* alpha-TeO2 (space group P41212), Re on Te's site: HSE06 (remark: this charge state isn't settled) Re–O nearest-neighbour bond length for charge +3 1.68 Å, displacement of Re from the lattice site in charge state +3 0.12 Å, Re–O nearest-neighbour bond length for charge +2 1.68 Å, displacement of Re from the lattice site in charge state +2 0.41 Å, Re–O nearest-neighbour bond length for charge +1 1.74 Å, displacement of Re from the lattice site in charge state +1 0.36 Å
* zircon-type ZrSiO4, Re_Si defect: r2SCAN Re–O nearest-neighbour bond length for charge 0 1.87 Å, displacement of Re from the lattice site in charge state 0 0.00 Å, Re–O nearest-neighbour bond length for charge -3 1.86 Å, displacement of Re from the lattice site in charge state -3 0.65 Å, Re–O nearest-neighbour bond length for charge -5 1.98 Å, displacement of Re from the lattice site in charge state -5 0.62 Å
* HfZrO4 (space group P21), Re on Zr's site, an ordered alloy: HSE06 Re–O nearest-neighbour bond length for charge +3 1.76 Å, displacement of Re from the lattice site in charge state +3 0.07 Å, Re–O nearest-neighbour bond length for charge +2 1.83 Å, displacement of Re from the lattice site in charge state +2 0.05 Å, Re–O nearest-neighbour bond length for charge +1 1.95 Å, displacement of Re from the lattice site in charge state +1 0.06 Å
* ZnMgO2 (space group Pmc21), Re_Mg defect, chemically ordered alloy: DD-RSH-CAM Re–O nearest-neighbour bond length for charge +4 1.76 Å, displacement of Re from the lattice site in charge state +4 0.26 Å, Re–O nearest-neighbour bond length for charge +3 1.83 Å, displacement of Re from the lattice site in charge state +3 0.30 Å, Re–O nearest-neighbour bond length for charge +2 1.84 Å, displacement of Re from the lattice site in charge state +2 0.37 Å